DFT-PBEsol gives Zn2SeTe (P-4m2) a B0 of 57 GPa.

SevenNet-l3i5 (machine-learned potential) gives Ni3FeO4 (Pm-3m) (remark: not the ground state) a B0 of 241 GPa.

DFT-PBE gives AlGaB2N4 (P3m1) a B0 of 235 GPa.

DFT (LDA) gives GeSb2Se4 (R3m) a B0 of 49 GPa.

MEAM (force field) gives Fe2Mn (P-3m1) a B0 of 147 GPa.

SevenNet-l3i5 (machine-learned potential) gives FePtNi2 (Pmmm) a B0 of 196 GPa.

DFT-PBEsol predicts that NbRuO4 (Cmmm) has a B0 of 258 GPa.

DFT-PBE gives Hg4TeSe3 (P-43m) a B0 of 40 GPa.

MACE-MPA-0 (machine-learned potential) predicts that Al6GaInB4As12 (P1) has a B0 of 72 GPa.

PET-MAD-S 1.6 (machine-learned potential) predicts that InBP2 (R3m) has a B0 of 88 GPa.

MACE-MPA-0 (machine-learned potential) predicts that GaAlInYO6 (R3) has a B0 of 142 GPa.

PET-OMAD-S (machine-learned potential) predicts that ZnMgSe2 (P3m1) has a B0 of 53 GPa.

DFT-PBE gives Cd4Se3S (P-43m) a B0 of 47 GPa.

SevenNet-0 (machine-learned potential) gives AlBiSc2O6 (R3) a B0 of 152 GPa.

SevenNet-0 (machine-learned potential) gives RuTiGe2O8 (Imm2) a B0 of 199 GPa.

PET-OMat-S (machine-learned potential) predicts that Al3Ga4InSb6As2 (Pm) has a B0 of 48 GPa.

bond-order (force field) gives Cd4Te3Se (P-43m) a B0 of 40 GPa.

rigid-ion Morse (force field) predicts that Zn3MgCoO5 (Imm2) has a B0 of 180 GPa.

MACE-MPA-0 (machine-learned potential) gives ZnMgSi2O6 (R3) a B0 of 178 GPa.

MACE-MPA-0+D3(BJ) (machine-learned potential) gives ZrHf3Sr2Ba2O12 (P-1) a B0 of 158 GPa.

PET-OMat-S (machine-learned potential) gives Ta3Ge2Si4 (C222) a B0 of 170 GPa.

DFT-PBE gives Zn2Ge2As3P (C2) a B0 of 63 GPa.

DFT (LDA) gives TiSiO4 (Cmmm) a B0 of 275 GPa.

DFT-PBEsol predicts that HfNiSi (F-43m) has a B0 of 168 GPa.

MACE-MPA-0 (machine-learned potential) predicts that TiV2W3N6 (Imm2) has a B0 of 358 GPa.

DFT-PBE gives InGa2B3N3P3 (P31m) a B0 of 146 GPa.

EAM (force field) predicts that CoMoTa2 (Fm-3m) has a B0 of 173 GPa.

Stillinger-Weber (force field) gives Zn3CdSe4 (P-43m) a B0 of 67 GPa.

EAM (force field) predicts that Ag3Al4 (C2/m) (remark: doubtful: it relaxed to a cell whose proportions differ from the given one's by over 8%) has a B0 of 104 GPa.

SevenNet-0 (machine-learned potential) predicts that GaZnNi2 (P4/mmm) (remark: doubtful: it relaxed to a cell whose proportions differ from the given one's by over 8%) has a B0 of 147 GPa.

DFT-PBEsol gives ZnHg2Cd5Se8 (Cm) a B0 of 53 GPa.

DFT-PBE predicts that In2TeSe (P4/mmm) has a B0 of 44 GPa.